Calculated properties

r²SCAN+rVV10 predicts that an S vacancy with added H near the interface of amorphous HfO2 on monolayer WS2 (1.5 Å into the monolayer WS2 from interface 1) (remark: one site in one model; one charge is only metastable; the same calculation in HSE06 missed its lab check) has a transition level above valence band of monolayer WS2 (-2/-3) of 2.52 eV.